DFT results

magnesium cadmium selenide MgCdSe2 (P-4m2, tetragonal) | r2SCAN+rVV10 shifted to the HSE06 gap | calculated onset–gap separation (E_onset − E_gap): 0.04 eV | direct absorption onset at α = 10 μm⁻¹: 3.68 eV | direct absorption coefficient at 589 nm: 0.00 per μm | ideal solar conversion efficiency of a 0.5 micron thick PV cell without phonon-assisted absorption: 11.6 %
cobalt ruthenium sulfide CoRuS4 (P2_1/c, monoclinic), 99Ru Mössbauer resonance | DFT-r2SCAN | isomeric shift of ruthenium referred to Ru metal: -0.43 mm/s | e²qQ for Ru: -0.26 mm/s | main component V_zz of the EFG tensor at Ru: -3.31 ×10²¹ V/m² | (V_xx − V_yy)/V_zz at the Ru site: 0.62
yttrium gold aluminum silicide Y2Au5Al8Si2 (Cmmm, orthorhombic) | DFT-r2SCAN | density of electronic states at ε_F: 0.34 per eV per atom
lanthanum rhodium germanide LaRh2Ge2 (P4/nmm, tetragonal) | DFT-r2SCAN | number of 5d electrons per lanthanum atom in filled states: 2.1 | barycentre of the filled part of the La 5d band referenced to the Fermi energy: -2.71 eV | number of 4f electrons per lanthanum atom in filled states: 0.2 | barycentre of the filled part of the La 4f band referenced to the Fermi energy: -1.88 eV | number of 4d electrons per rhodium atom in filled states: 8.4 | barycentre of the filled part of the Rh 4d band referenced to the Fermi energy: -2.77 eV
Ca-Ag-In-Al compound Ca3Ag2InAl6 (R-3m, rhombohedral) | DFT-r2SCAN | mean net atomic charge of Ca from Bader analysis: 1.32 e | mean net atomic charge of Ag from Bader analysis: -1.45 e | mean net atomic charge of In from Bader analysis: -1.13 e | mean net atomic charge of Al from Bader analysis: 0.01 e
ScFeIn5 (P4/mmm) | DFT-r2SCAN | volume scaling exponent of the magnetic moment: 0.90 | bulk modulus: 67.5 GPa
yttrium titanium indium carbide Y2Ti4In3C3 (C2/c, monoclinic) | DFT-r2SCAN | volume per atom: 16.9 A^3/atom
Mg2PdAu (P4/mmm) | DFT-r2SCAN | 400–700 nm absorption cross section per volume of a sphere in water in the small-particle limit: 21 μm²/μm³ | 700–1350 nm absorption cross section per volume of a sphere in water in the small-particle limit: 1.9 μm²/μm³